Computed values

When the (111) surface of Ir2Si (space group Fm-3m) (12.9 Å film) is calculated with DFT-r2SCAN, the DOS near EF (about ±0.2 eV) is 0.786 states/eV per atom.

When a neutral Ti vacancy in Zr2TiAl3 (space group P63/mmc) (36-atom cell) is calculated with DFT-r2SCAN (remark: doubtful: a label or description may not fit the structure that was computed), the average displacement of first-nearest-neighbor atoms away from the defect site is -0.096 Å.

We ran DFT-PBEsol on the point defect Nb_Sc in tetragonal MoSc2Si2 (space group P4/mbm) (site fraction 1/12) and found that its DOS near EF (about ±0.4 eV) is 0.590 states/eV per atom.

We ran DFT-r2SCAN on the point defect Ir_Cu in trigonal Al3Cu2 (space group P-3m1) (site fraction 1/12) (remark: doubtful) and found that its energy of substitution is -2.6 eV.

We ran DFT-r2SCAN on perovskite KNiF3 (space group Pm-3m) and found that its lattice constant a is 3.994 Å. In experiments on it, a = 4.012 Å (cubic perovskite, X-ray diffraction).

We ran HISS on Ge substituting for O (site 4 of 5) in monoclinic InVO4 (space group C2/m) (1 in 16) and found that its calculated widest band gap in the vicinity of the Fermi level is 2.857 eV, its calculated energy gap between occupied and unoccupied states is 2.857 eV and its total magnetization of the cell is 2 μ_B.

When the point defect In_Si (10-fold site) in orthorhombic Ta5Si3 (space group Fmmm) (site fraction 1/12) is calculated with PET-OMAD-S (machine-learned potential), the energy of substitution is 2.2 eV.

We ran DFT-PBEsol on a (100) film of HfPt2Cu (about 8 Å thick ({110} on the underlying tetragonal axes), with Li for the outermost Cu) and found that its calculated bandgap is 0.0 eV.

When Al12Si (space group Im-3) is calculated with DFT (LDA) (remark: doubtful), the DOS near EF (about ±0.4 eV) is 0.437 states/eV per atom.

When the point defect Sn_Nb (site 2 of 3) in tetragonal Nb7Ti (space group I4/mmm) (site fraction 1/28) is calculated with optPBE-vdW, the DOS near EF (about ±0.4 eV) is 1.376 states/eV per atom.

We ran DFT-r2SCAN on the neutral point defect Al_Ga in monoclinic AlGa2Fe6 (space group C2/m) (27-atom cell, chemical potentials of the pure elements) and found that its formation enthalpy is -0.3 eV.

When a (0 0 1) slab of orthorhombic TaTiB3 (space group Cmcm) (7.7 Å slab) is calculated with optB88-vdW, the electron work function is 4.2 eV.

When tetragonal Ti4HfN4 (space group I4/m) is calculated with DFT-r2SCAN, the lattice constant a is 6.835 Å and the c-axis lattice parameter is 4.220 Å.

We ran DFT-HSE06 on the point defect Pb_In (site 3 of 5) in monoclinic ordered InP0.4Sb0.6 (space group Cm) (site fraction 1/15) and found that its calculated energy gap between occupied and unoccupied states is 0.000 eV.

When the (11-20) surface of Hf2PbC (space group P63/mmc) (8.3 Å film) is calculated with DFT-r2SCAN, the surface formation energy is 1.9 J m⁻².

When a (0 0 1) slab of tetragonal TiHf2O6 (space group P42/mnm) (9.4 Å slab) is calculated with HLE17, the valence band maximum below the vacuum level is 6.6 eV.

We ran DFT-HSE06 on a (0 1 0) slab of orthorhombic PdNbSi (space group Pnma) (9.4 Å slab) and found that its electron work function is 4.4 eV.

We ran DFT-r2SCAN on tetragonal NiRh4Ti3 (space group P4/mmm) (remark: doubtful: the average over energy may be far from the value at the Fermi level itself, and can even change the other way) and found that its DOS near EF (about ±0.4 eV) is 0.833 states/eV per atom.

We ran r²SCAN+D4 on the point defect Hg_Ga (site 1 of 3) in alpha-GaTe (site fraction 1/18) (remark: doubtful) and found that its total magnetization of the cell is 0.251 μ_B and its maximum spin magnetic moment on a single atom is 0.031 μ_B.

When a (11-20) slab of rhombohedral TaKO3 (space group R-3) (5.4 Å slab) is calculated with HISS (remark: doubtful: it includes the strain energy of another functional's geometry), the surface formation energy is 0.5 J m⁻².

When the neutral point defect V_N in hexagonal InZr4GeN2 (space group P-6m2) (32-atom cell, chemical potentials of the pure elements) is calculated with BEEF-vdW (remark: doubtful: it includes the strain energy of another functional's geometry), the formation enthalpy is 3.9 eV.

We ran DFT-HSE06 on a (001)-oriented slab of PbF3 (with a thickness of about 9 Å) and found that its calculated minimum direct band gap is 4.090 eV.

We ran DFT-r2SCAN on the (110) surface of RhPt2Ni2Al5 (space group P4/mmm) (6.2 Å film) and found that its DOS near EF (about ±0.2 eV) is 0.428 states/eV per atom.

We ran vdW-DF-cx on the neutral point defect V_Ba in cubic ordered Ba0.5Sr0.5Mg2 (space group F-43m) (24-atom cell, chemical potentials of the pure elements) (remark: doubtful: it includes the strain energy of another functional's geometry) and found that its formation enthalpy is 2.4 eV.